[DFT (r2SCAN)] Cd3PtO2(BO3)2 (space group C2/m): B-site V_zz = 2.58 ×10²¹ V/m², asymmetry parameter of the electric field gradient at B = 0.52, B NQCC (absolute value) = 2.53 MHz, maximum boron nuclear quadrupole resonance (NQR) frequency = 1.32 MHz